1. trigonal CTi2 (P-3m1): MS1 density of electronic states g(E) within roughly 0.2 eV on either side of the Fermi level 0.718 states/eV per atom, average band velocity magnitude at E_F 2.690 10⁵ m/s
2. orthorhombic F (Pbca): r2SCAN+D3(BJ) (remark: doubtful: it relaxed to a cell whose proportions differ from the given one's by over 8%) calculated band-gap energy 3.85 eV
3. trigonal BrSbSe (P3m1): HSE06+D3 calculated minimum vertical band gap 1.490 eV, median optical transition energy 4.529 eV
4. monoclinic HfSe6TaZr (Cm), lattice parameters set to HfZrTaS6 values: r2SCAN+D3(BJ) calculated band-gap energy 0.00 eV
5. orthorhombic BiCu2LaO2Te2 (Cmm2), P4mm site ordering: r2SCAN volume per atom 20.1 Å³ per atom
6. Sc4Pd2AgIn (R-3m), +1% biaxial strain in the (11-20) plane, other dimensions held: PET-OMat-S (machine-learned potential) E_strain 2.289 meV per atom, average in-plane stress (tensile positive) 1.815 GPa
7. monoclinic SSeV (Cm), lattice parameters set to MoSSe values: rev-vdW-DF2 total magnetic moment per atom 0.27 μB per atom
8. monoclinic FeIr4 (C2/m), at 8 GPa: PBEsol a-axis lattice constant 4.627 Å, lattice parameter b 2.673 Å, c 10.82 Å, volumetric mass density 20.68 g/cm^3, ⟨d_NN⟩ 2.592 Å, average Fe-site bond length (12 nearest neighbors) 2.607 Å
9. orthorhombic NbSi2Zr3 (Cmcm): BEEF-vdW formation enthalpy -0.74 eV/atom
10. orthorhombic CoPtRh6 (Cmmm): PBEsol calculated band-gap energy 0.00 eV
11. tetragonal Cu2PdSc2 (I4/mmm): PBEsol density of electronic states g(E) within roughly 0.2 eV on either side of the Fermi level 0.451 states/eV per atom
12. Zr6Ge2N (P-31m), -2% biaxial strain in the (11-20) plane: HISS density of electronic states g(E) within roughly 0.2 eV on either side of the Fermi level 0.415 states/eV per atom, E_strain 4.621 meV per atom, average in-plane stress (tensile positive) -2.858 GPa